* SrCdTl [C2/m]: r²SCAN density ρ 7.50 g/cm^3, signed distance to the hull of all other phases (positive above) 6 meV atom⁻¹, energy of cohesion 2.08 eV/atom, total density of states (TDOS) at EF 0.41 per eV per atom
* Sc3CuGe3 (20-1) [C2/m]: r²SCAN E_vac − EF 3.27 eV